| formula | space group | case | method | remark | result |
|---|---|---|---|---|---|
| cubic europium(II) fluoride | - | - | r²SCAN | the magnetic order is undecided | total magnetic moment per atom 2.33 Bohr magnetons per atom |
| Ca2CdO3 | Fddd | - | HSE06 | - | calculated E_g^dir 4.07 eV; calculated band gap with SOC 3.98 eV |
| Sr16Au2Zr3Ti11O48 | P1 | - | G₀W₀@r2SCAN, before the exciton | - | calculated G₀W₀ quasiparticle gap (excitonic effects neglected) 2.11 eV |
| CaMg7Ni2O10 | C2/m | - | r2SCAN+U+rVV10 | - | total magnetic moment per atom 0.00 Bohr magnetons per atom |
| Sc2Hf3Ge4 | Pnma | - | r²SCAN | - | mass per unit volume 8.78 g/cm^3; energy above the convex hull of competing phases 8 meV atom⁻¹; E_coh 5.56 eV atom⁻¹; D(E_F) 0.58 per eV per atom |
| Hf4NbC4N | C2/m | - | r²SCAN | - | mean atomic volume 12.1 A^3/atom |
| La3Ta3N8 | P2_1/c | - | HSE06 | - | calculated band gap 0.52 eV |
| Y2IrGe6(111) surface | Cmce | - | r²SCAN | - | E_vac − E_F 4.02 eV |
| Pd16BeBi7 | P-1 | - | r²SCAN | - | formation enthalpy -0.23 eV atom⁻¹ |
| barium nitridoborate (Ba3B2N4) | P2_12_12_1 | neutral N-site vacancy (V_N) | r²SCAN | - | change in total cell magnetization due to one vacancy 1 μ_B |
| Hg2Br3F | C2/m | - | r2SCAN+rVV10 | - | total magnetic moment per atom 0.00 Bohr magnetons per atom |
| W4IrB4(20-1) surface | C2/m | - | r²SCAN | - | E_vac − E_F 4.40 eV |
| Pt8Al | C2/m | - | RPBE | - | H adsorption energy (RPBE) -0.38 eV; RPBE E_ad(OH) 0.17 eV; RPBE-calculated ΔE_ads(H) − ΔE_ads(OH) -0.55 eV |
| Er2RhSi3 | Fddd | - | r2SCAN+rVV10 | 4f moments left out | total magnetic moment per atom 0.00 Bohr magnetons per atom |
| MnFeGe | P-3m1 | - | r²SCAN | - | shear modulus μ 56 GPa; Young's modulus (Y) 141 GPa |
| Zn2AlAsSe2 | C222 | - | r²SCAN | - | total magnetic moment per atom 0.00 Bohr magnetons per atom |